Computed values

Q: What does r²SCAN give for LaAlMoO6 (P312)?
A: The static dielectric constant is 43.2.

Q: What does r2SCAN+U and HSE06 give for NaLiNi(PO4)F (P21/c)?
A: The static dielectric constant is 7.0.

Q: What does r2SCAN+U and HSE06 give for VMoO5 (Cm)?
A: The static dielectric constant is 26.6.

Task: estimate the r2SCAN+U and HSE06 result for alpha-BaV2(P2O7)2.
Answer: static dielectric constant 9.1

Q: What does r2SCAN and r2SCAN+rVV10 give for Sn(SO4)2·2H2O (P21/c)?
A: The static dielectric constant is 6.2.

Q: What does r²SCAN give for Sr4MgSi2N6 (Fddd)?
A: The static dielectric constant is 17.9.

Q: What does r²SCAN give for edgarbaileyite (Hg6Si2O7)?
A: The static dielectric constant is 11.2.

Q: What does r2SCAN and r2SCAN+rVV10 give for BiInS3 (Ama2)?
A: The static dielectric constant is 21.4.

Task: estimate the r²SCAN result for LiHF2 (R-3m).
Answer: static dielectric constant 10.9

Q: What does r2SCAN+U and HSE06 give for BaMnSnF6 (P3)?
A: The static dielectric constant is 22.1.

Task: estimate the r2SCAN and r2SCAN+rVV10 result for Ba3GaS4Cl (Pnma).
Answer: static dielectric constant 12.7

Task: estimate the r²SCAN result for Lu2O2(O2) (C2/m).
Answer: static dielectric constant 10.6

Task: estimate the PBEsol+U result for MgCrF6 (R-3).
Answer: static dielectric constant 6.4

Task: estimate the r2SCAN and r2SCAN+rVV10 result for BaAg2SiSe2S2 (C2).
Answer: static dielectric constant 11.3

Q: What does r2SCAN+U and HSE06 give for Ba2Mn(BO3)2 (R-3m)?
A: The static dielectric constant is 12.9.

Q: What does r²SCAN give for BiMg2AlO6 (R3)?
A: The static dielectric constant is 11.9.

Q: What does r2SCAN and r2SCAN+rVV10 give for Cs3LaI6 (P42/m)?
A: The static dielectric constant is 8.0.

Task: estimate the r²SCAN result for Cu2CdSiSe2S2 (Fmm2).
Answer: static dielectric constant 10.3

Q: What does r2SCAN and HSE06 give for Gd5O4(SeO3)2Br3 (C2/m)?
A: The static dielectric constant is 18.4.

Q: What does r²SCAN give for luzonite-type In0.25Ga0.75P?
A: The static dielectric constant is 11.9.

Q: What does r²SCAN give for Zn3ScAlO6 (R3m)?
A: The static dielectric constant is 11.3.

Q: What does r²SCAN give for NaNb3O8 (Pmmn)?
A: The static dielectric constant is 16.5.

Task: estimate the r2SCAN and r2SCAN+rVV10 result for La3InSe6 (Cmc21).
Answer: static dielectric constant 13.6

Task: estimate the r²SCAN result for Rb2PbO3 (Cmc21).
Answer: static dielectric constant 9.5